Formula & Symmetry & System & Theory & Remark & Result \\
\hline
trigonal Al$_3$Pd$_2$ & P$\bar{3}$m1 & N$_{\mathrm{i}}$ defect & RPBE & not checked against measurements; a host atom left its site as it relaxed & formation energy relative to that of N's most stable site (extreme Pd-rich limit, where a native defect costs no energy) 0.00 eV; formation energy relative to that of N's most stable site (extreme Al-rich limit, where a native defect costs no energy) 0.65 eV; formation energy relative to that of N's most stable site (chemical potentials midway between their two extremes) 0.22 eV \\
cubic purple gold & Fm$\bar{3}$m & N$_{\mathrm{i}}$ defect & PBEsol & not checked against measurements & formation energy relative to that of N's most stable site (extreme Au-rich limit, where a native defect costs no energy) 0.00 eV; formation energy relative to that of N's most stable site (extreme Al-rich limit, where a native defect costs no energy) 1.08 eV; formation energy relative to that of N's most stable site (chemical potentials midway between their two extremes) 0.21 eV \\